DFT-PBEsol predicts that AsGaNi (F-43m) (remark: without LO-TO splitting) has a top zone-centre optical mode of 200 cm⁻¹.
DFT-r2SCAN gives rock-salt ScP (Fm-3m) (remark: without LO-TO splitting) a top zone-centre optical mode of 301 cm⁻¹.
DFT-HSE06 gives Ca2Cu3 (P-3m1) (remark: without LO-TO splitting) a top zone-centre optical mode of 217 cm⁻¹.
DFT-PBEsol predicts that BaY2Se3 (P-3m1) (remark: without LO-TO splitting) has a top zone-centre optical mode of 203 cm⁻¹.
DFT-HSE06 gives Mg2ZnS3 (Cc) (on the lattice of Mg2ZnSe3) (remark: without LO-TO splitting) a top zone-centre optical mode of 278 cm⁻¹.
r²SCAN+D3(BJ)-ATM gives Ba2O7Ta2 (Imma) (remark: without LO-TO splitting) a top zone-centre optical mode of 853 cm⁻¹.
DFT-PBEsol predicts that WPtCu (P-6m2) (remark: without LO-TO splitting) has a top zone-centre optical mode of 268 cm⁻¹.
PET-OMAD-S (machine-learned potential) gives Au4Ti (I4/m) (+2.4% (110) biaxial strain) (remark: without LO-TO splitting) a top zone-centre optical mode of 206 cm⁻¹.
rVV10 gives BrHIY (P63mc) (under uniaxial strain of +1% in the [0001] direction) (remark: without LO-TO splitting) a top zone-centre optical mode of 983 cm⁻¹.
PET-MAD-S 1.6 (machine-learned potential) predicts that MgRhRuTi (F-43m) (remark: without LO-TO splitting) has a top zone-centre optical mode of 313 cm⁻¹.
HSE06+D3(BJ) gives CSe2TaV (P3m1) (-0.75% (11-20) biaxial strain) (remark: without LO-TO splitting) a top zone-centre optical mode of 643 cm⁻¹.
DFT-PBEsol gives GaInO6Sc2 (P-3m1) (P = 6 GPa) (remark: without LO-TO splitting) a top zone-centre optical mode of 685 cm⁻¹.